alpha-Ga2O3 (space group R-3c), neutral O vacancy, 40-atom cell by HSE06@PBE -> calculated largest gap near EF 3.125 eV, calculated energy of the lowest unoccupied state relative to the highest occupied state 3.125 eV [expt.: undoped Ga2O3 (α, corundum, R-3c): band gap = 5.1 eV]
NbP (space group No. 109), Si_P center, sublattice concentration 1/18 by GGA-PBEsol -> unit-cell parameter a 3.327 Å, c-axis lattice parameter 11.29 Å, ⟨dNN⟩ (dopant site, 6-fold coordination) 2.560 Å, ΔV_atom/V_atom 0.334 %
HgCd2Te3 (space group No. 119) by Stillinger-Weber (force field) -> average volume per atom 33.9 Å3/atom
TaWSi4 (100) surface (space group No. 65), 4.6 Å thick film by GGA-PBEsol -> calculated energy band gap 0.00 eV
AlIn6BN2P6 (space group No. 44) by PET-OMAD-S (machine-learned potential) -> polycrystalline P-wave velocity 5.312 km/s, polycrystalline shear wave velocity 2.837 km/s, Debye temperature ΘD from the average sound velocity 346.8 K
W3Ge2Si4 (001) surface (space group No. 12), 18.0 Å thick film by rSCAN -> average DOS within approximately ±0.2 eV of the Fermi level 0.354 states/eV per atom
NiPtS2 (space group No. 160), sheet, 1 monolayer by rev-vdW-DF2 -> average DOS within approximately ±0.2 eV of the Fermi level 0.609 states/eV per atom
Co4Zr6GeSi5 (space group No. 8) by MACE-MPA-0 (machine-learned potential) -> VRH shear modulus G 86.09 GPa, polycrystalline Young's modulus (Hill) 218.4 GPa, Poisson's ratio (Voigt–Reuss–Hill average) 0.269
HfPt3Se4Te4 (space group P3), I substituting for Te (next to 3 Pt), 1 in 12 by r2SCAN+D3(BJ) -> unit-cell parameter a 7.680 Å
CrSi2 (110) surface (space group No. 139), 10.9 Å thick film by GGA-PBEsol (remark: doubtful) -> average DOS within approximately ±0.2 eV of the Fermi level 0.643 states/eV per atom
TiSiN2O (space group No. 9), neutral Si_Ti center, 40 atoms/cell by PBE0 -> calculated largest gap near EF 4.532 eV, calculated energy of the lowest unoccupied state relative to the highest occupied state 4.532 eV
1T-PtSe2 (space group P-3m1), sheet, 1 layer by PBE+D3(BJ) -> avg. NN distance rNN 2.517 Å, thickness d from the bottommost to the topmost atom 2.656 Å, unit-cell parameter a 3.703 Å
Zn2MgSeTe2 (010) surface (space group No. 44), 6.4 Å thick film by GGA-PBE -> CBM depth below vacuum 3.70 eV
Th2AsPTe2 (space group No. 115) by r²SCAN -> polycrystalline shear wave velocity 2.116 km/s, Debye temperature ΘD from the average sound velocity 233.9 K
TiO2 (space group Fd-3m), Ge substituting for Ti, 1 in 8 by PET-OMat-S (machine-learned potential) -> ΔE_sub 4.20 eV
Zn2MgCdSe2Te2 (space group No. 35) by GGA-PBEsol -> calculated energy band gap 0.78 eV